Simulation summary

With PBEsol, we obtain for Cu1 Ni1 Si4 [P4/mmm] a net spin moment of 0.00 μ_B/atom.
With r2SCAN, we obtain for Ba3 La1 Pd3 Si20 [Pm-3n] a net spin moment of 0.00 μ_B/atom.
Calculations on VP2O6 [C2/c] with r2SCAN+U yield a net spin moment of 0.00 μ_B/atom.
Calculations on beta-SnS [Cmcm] with r2SCAN+rVV10 yield a net spin moment of 0.00 μ_B/atom.
Calculations on Mo3 S5 Se1 [Pna2_1] with HSE06+D3 yield a net spin moment of 0.00 μ_B/atom.
With r2SCAN, we obtain for N5 O1 V6 [P-62m] a net spin moment of 0.00 μ_B/atom.
Calculations on Cs2 Hg2 Sb4 Sn1 Zn1 [C222] with HSE06 yield a net spin moment of 0.00 μ_B/atom.
With r2SCAN, we obtain for Au2 O1 Rb8 [Cmmm] a net spin moment of 0.00 μ_B/atom.
Calculations on Ga1 Na1 Te2 [I-42d] with r2SCAN+rVV10 yield a net spin moment of 0.00 μ_B/atom.
With r2SCAN+rVV10, we obtain for Ge1 Se2 [P4_2/nmc] a net spin moment of 0.00 μ_B/atom.
With optB86b-vdW, we obtain for CsMo3S3 [P63/m] a net spin moment of 0.00 μ_B/atom.
Calculations on Si2 Te3 [C2/m] with r2SCAN yield a net spin moment of 0.00 μ_B/atom.
Calculations on Al4 Cd1 P4 S1 [I-4] with r2SCAN yield a net spin moment of 0.00 μ_B/atom.
With r2SCAN, we obtain for Ca2 Ge2 O9 Pb1 Si1 [P-1] a net spin moment of 0.00 μ_B/atom.
With r2SCAN+U, we obtain for K7Ba5Cu7O12 [Cm] a net spin moment of 0.00 μ_B/atom.
With r2SCAN, we obtain for O4 Zr3 [P-4m2] a net spin moment of 0.00 μ_B/atom.